Calculated properties

Calculations on a neutral O vacancy (V_{O}) in Ba2WReO6 (Fm-3m) (pure-element reservoirs, 30-atom supercell) with PBEsol (remark: doubtful) yield a formation energy of 5.37 eV.
Calculations on a neutral O vacancy (V_{O}) in Sr2Ca2Sb2O (Imm2) (pure-element reservoirs, 35-atom supercell) with PBE (remark: doubtful: it includes the strain energy of another functional's geometry) yield a formation energy of 6.40 eV.
With SevenNet-0 (machine-learned potential), we obtain for a neutral Si vacancy (site 4 of 5) in Ge7Si5 (Cm) (36-atom cell, Si-rich) a formation energy of 1.27 eV.
Calculations on a neutral Ni self-interstitial (Ni_{i}) in BaFeNiAl9 (P-6m2) (pure-element reservoirs, 24-atom supercell) with PBEsol yield a formation energy of 0.35 eV.
Calculations on a neutral Fe vacancy (V_{Fe}) in FeSbAs (Pmn21) (pure-element reservoirs, 24-atom supercell) with RPBE (remark: doubtful: it includes the strain energy of another functional's geometry) yield a formation energy of 1.18 eV.
With SevenNet-l3i5 (machine-learned potential), we obtain for a neutral B vacancy (V_{B}) in BNbO4 (I41/amd) (pure-element reservoirs, 36-atom supercell) a formation energy of 9.84 eV.
Calculations on a neutral Zr vacancy (V_{Zr}) in a sheet of HfZrO3Te (pure-element reservoirs, 24-atom supercell) with WC (remark: doubtful: it includes the strain energy of another functional's geometry) yield a formation energy of 3.84 eV.
With MACE-MPA-0 (machine-learned potential), we obtain for a neutral N-on-C antisite (N_{C}) in TiNbCN (P4/mmm) (pure-element reservoirs, 32-atom supercell) a formation energy of -1.06 eV.
With optB88-vdW, we obtain for a neutral Se vacancy (V_{Se}) (site 3 of 4) in Sn3PtSe8 (P2/m) (pure-element reservoirs, 24-atom supercell) a formation energy of 1.07 eV.
Calculations on a neutral P vacancy (V_{P}) in Mg4P2Se (P4/mmm) (pure-element reservoirs, 28-atom supercell) with PET-OMAD-S (machine-learned potential) yield a formation energy of 0.56 eV.
With SevenNet-l3i5+D3(BJ) (machine-learned potential), we obtain for a neutral O vacancy (V_{O}) (next to 3 Al and 1 Cu) in AlCu2InO4 (P-3m1) (pure-element reservoirs, 32-atom supercell) a formation energy of 5.49 eV.
With PET-OMat-S (machine-learned potential), we obtain for a neutral Y vacancy in YB4 (P4/mbm) (40-atom cell, Y-rich) a formation energy of 4.09 eV.
With SCAN, we obtain for a neutral Ge-on-Si antisite (Ge_{Si}) in SnGeSi2O8 (Cmmm) (pure-element reservoirs, 24-atom supercell) (remark: doubtful: it includes the strain energy of another functional's geometry) a formation energy of 2.58 eV.
Calculations on a neutral H interstitial (H_{i}) in LaPb3 (P4/mmm) (La-rich chemical potentials, 32 atoms per supercell, biaxial ε_∥ = +1% in (001)) with PBEsol yield a formation energy of 0.57 eV.
With PBE, we obtain for a neutral Sn vacancy (V_{Sn}) in SnGe5 (P3m1) (Ge-rich limit, 24-atom supercell) a formation energy of 2.23 eV.
Calculations on a neutral In vacancy (V_{In}) (next to 3 As and 1 P) in In2GaP2As (P3m1) (pure-element reservoirs, 24-atom supercell) with r2SCAN (remark: doubtful) yield a formation energy of 3.47 eV.
Calculations on a neutral vanadium-on-Si antisite (site 1 of 2) in VTi3Si4 (Pmmm) (pure-element reservoirs, 32-atom supercell) with PBEsol yield a formation energy of 0.61 eV.
Calculations on a neutral N vacancy (V_{N}) (next to 4 Al and 2 Sc) in Sc2AlN3 (I4/mmm) (pure-element reservoirs, 30-atom supercell) with LDA (remark: doubtful: it includes the strain energy of another functional's geometry) yield a formation energy of 3.20 eV.
With r2SCAN, we obtain for a neutral N interstitial in ZrTiSi2 (Pmn21) (32-atom cell, from the pure elements) (remark: doubtful: it includes the strain energy of another functional's geometry) a formation energy of 0.35 eV.
With PET-OMat-S (machine-learned potential), we obtain for a neutral Ba vacancy (V_{Ba}) in cotunnite-type barium dibromide (Br-rich limit, 24-atom supercell) a formation energy of 0.41 eV.
With SevenNet-0 (machine-learned potential), we obtain for a neutral Hf-on-Zr antisite (Hf_{Zr}) in Hf3ZrN4 (Cmmm) (biaxial ε_∥ = +0.75% in (001) ({110} in cubic indices), 32 atoms/cell, μ_i from the pure elements) a formation energy of -0.14 eV.
Calculations on a neutral Bi vacancy in RbBiTe2 (P63/mmc) (32-atom cell, from the pure elements) with revPBE (remark: doubtful: it includes the strain energy of another functional's geometry) yield a formation energy of 3.42 eV.
With PBEsol, we obtain for a neutral Zr vacancy (V_{Zr}) (site 2 of 2) in HfZr2Ti2N5 (Cm) (pure-element reservoirs, 30-atom supercell) a formation energy of 3.18 eV.
With optB88-vdW, we obtain for a neutral O vacancy (V_{O}) (site 5 of 6) in Ba2SrTi3O9 (Pmm2) (pure-element reservoirs, 30-atom supercell) (remark: doubtful: it includes the strain energy of another functional's geometry) a formation energy of 6.36 eV.